Task: estimate the LAK on r²SCAN geometries result for a Zn atom (bonded to 5 O; to 4 O without the defect; 2.48 Å from the defect) at interstitial H (charge -1; as a hydroxyl; nearest metals Zn at 2.3 Å, Zn at 2.5 Å, Ga at 2.6 Å, Zn at 2.6 Å and Ga at 2.7 Å) in InGaZnO₄ in the amorphous state (remark: such values missed their lab check; a learned potential made the glass; metals trap two of the electrons, and in HSE06 such forms are almost never as stable as charge +1).
Answer: ⁶⁷Zn quadrupolar coupling constant C_Q 18.0 MHz